Calculated properties

According to DFT-r2SCAN, Y incorporated on the Si sublattice (Y$_{Si}$) in Ni$_{2}$Si (space group Pnma, no. 62) (remark: not checked against measurements) has a defect formation energy of dissolved Y, chemical potentials fixed by bulk Y and bulk Si of 2.17 eV.

According to DD-PBE0 on HSE06 geometries, a pair made of Ti incorporated on the Hf sublattice and N incorporated on the O sublattice (Ti$_{Hf}$–N$_{O}$) in m-HfO$_{2}$ (charge +2, spin 1/2, on the O site with 3 Hf at a mean 2.08 Å, about C1 symmetry, nucleus: Hf with 6 O at 2.04 to 2.23 Å and 1 N at 2.34 Å, 2.34 Å from the atom with the most spin) has a local spin population from Voronoi analysis of -0.004 electrons.

At the DFT-HSE06 level, N,H-codoped monoclinic HfO$_{2}$ (P21/c) with N on 1.56% and H on 1.56% of anion sites (fully relaxed Hf$_{32}$O$_{62}$NH supercell) (remark: not checked against measurements) shows a minimum pseudocubic lattice parameter of 5.130 Å, a middle pseudocubic lattice parameter of 5.171 Å and a longest pseudocubic lattice constant of 5.302 Å.

At the DD-PBE0 on HSE06 geometries level, Mn incorporated on the Ge sublattice (Mn$_{Ge}$) in rutile GeO$_{2}$ (space group P4$_{2}$/mnm, no. 136) (charge -1, spin 2, about D2h symmetry, nucleus: Mn with 6 O at 1.92 to 2.04 Å, part of the defect and with the most spin) (remark: not checked against measurements) shows a ⁵⁵Mn NQCC (eQV_zz/h) of -83.4 MHz.

According to r2SCAN+rVV10, Ca/Zr co-substituted wurtzite AlN with cation-site fractions of 16.7% Ca and 16.7% Zr ((0001) film, +3% biaxial strain, Al$_{32}$Ca$_{8}$Zr$_{8}$N$_{48}$ SQS cell, homogeneous polarization switching via the h-BN-like structure) has a transition-state volume per cation of 22.72 Å3, an axial ratio c/a at the transition state of 1.329 and a calculated E$_{gap}$ (at the transition state) of 0.94 eV.

At the LC-ωPBE-D3(BJ)/SMD//B3LYP-D4 level, H$_{3}$PO$_{4}$-mediated Si–O bond hydrolysis in Si(OSiH$_{3}$)$_{2}$Cl–OSiH$_{3}$ (SiO$_{2}$ cluster model) in water (microsolvated by 3 extra waters, 1 mol/L etchant, associative route) (remark: this method missed its lab check; a structure keeps a stray imaginary mode) shows an activation free energy at 25 °C (largest rise from the reactants or any earlier minimum) of 65.3 kJ/mol and a log10 k (Eyring, per bond, k in s⁻¹, 25 °C, 1 M etchant) of 1.3.

At the DFT-HSE06 level, O interstitial in 3:1:2 (In:Ga:Zn) amorphous In-Ga-Zn oxide (where the defect of charge 0 is a peroxide species, first O coordinated to Ga at 1.86 Å and In at 2.27 Å, second to Zn at 2.02 Å and In at 2.32 Å) (remark: a learned potential made the glass; not checked against measurements, and a related check on crystals missed; a single hole may be bound too weakly; one site in one model) shows a charge-state transition level (0/-) under the CBM of 0.06 eV, a charge-state transition level (-/2-) under the CBM of 1.11 eV and a charge-state transition level (-/2-) referenced to the VBM of 1.20 eV.

At the level of a mean-field microkinetic model on rev-vdW-DF2 (worse than guessing on published processes), thermal ALD of NiSi$_{2}$ on its own Si-terminated (111) facet with Ni(iPr2DAD)2 in the first half-cycle and Si$_{3}$H$_{8}$ in the second (doses: 10 Pa for 2 s then 100 Pa for 10 s, with 5 s purges, iPr-dad: 1,4-diisopropyl-1,4-diazabutadiene) (remark: this model missed its lab check; growth from the precursor alone may be false; the model has no sink for the precursor's carbon, so any that stays limits growth; no growth of NiSi2; that may be false, as this functional puts deposition too far uphill) shows a net GPC (Ni, 100 °C) of 0.00 atoms/nm² and a net GPC (Si, 100 °C) of 0.00 atoms/nm².